Computed values

neptunium trichloride (NpCl<sub>3</sub>) [P6<sub>3</sub>/m], +1.5% uniaxial strain along [0001], other dimensions held; MS0; magnetic moment per atom 1.00 μB/atom
neon (Ne) [Im-3m]; WC; electron effective mass m* 0.78 mₑ; vs measured: Ne (solid, Fm-3m): electron mass 0.5 m_e (from Wannier series of CH3I impurity, impurity exciton spectra)
Sn<sub>2</sub>MgO<sub>3</sub> [Pmn2<sub>1</sub>], +2% biaxial strain in the (001) plane; r2SCAN meta-GGA; calculated electronic band gap 1.75 eV
Ge<sub>4</sub>SSe<sub>2</sub>Te [P2/m], at 4.5 GPa; r2SCAN meta-GGA; first-shell S bond distance (max.) 2.731 angstrom; volume change -6.468 %